Ca₃In₂N₃ (I4/mmm)
functional: r²SCAN+rVV10
remark: the magnetic order is undecided
site magnetic moment (max.): 0.46 μ_B
saturation magnetization: 0.04 T
Fermi-level spin polarization magnitude: 59 %
E(lowest non-FM order) − E(FM): -0.1 meV per magnetic atom

LiMn₂Ni₂P₁₂ (P2₁/m)
functional: DFT-r2SCAN
site magnetic moment (max.): 1.04 μ_B
saturation magnetization: 0.05 T
Fermi-level spin polarization magnitude: 80 %

Y₃Rh (Pnma)
functional: r²SCAN+D4
site magnetic moment (max.): 0.05 μ_B
saturation magnetization: 0.06 T
Fermi-level spin polarization magnitude: 6 %
E(lowest non-FM order) − E(FM): 7 meV per magnetic atom

CsNi₃TlSe₂ (R3̄m)
functional: DFT-r2SCAN
site magnetic moment (max.): 0.51 μ_B
saturation magnetization: 0.00 T
Fermi-level spin polarization magnitude: 54 %
E(lowest non-FM order) − E(FM): -34 meV per magnetic atom

distrontium copper trioxide (Immm)
functional: vdW-DF-cx
site magnetic moment (max.): 0.21 μ_B
saturation magnetization: 0.00 T
E(lowest non-FM order) − E(FM): -9 meV per magnetic atom
measured: ordered moment 0.06 μB (for Cu)

barium iron tantalate (P4/mmm)
functional: DFT-r2SCAN
site magnetic moment (max.): 3.82 μ_B
saturation magnetization: 0.00 T
E(lowest non-FM order) − E(FM): -211 meV per magnetic atom

Ba₃VPt₄ (I4̄3m)
functional: DFT-r2SCAN
remark: the magnetic order is undecided
site magnetic moment (max.): 1.84 μ_B
saturation magnetization: 0.00 T
Fermi-level spin polarization magnitude: 0.0 %
E(lowest non-FM order) − E(FM): -1 meV per magnetic atom

Li3CoF5 (P21)
functional: DFT-HSE06
site magnetic moment (max.): 2.65 μ_B
saturation magnetization: 0.00 T
E(lowest non-FM order) − E(FM): -1 meV per magnetic atom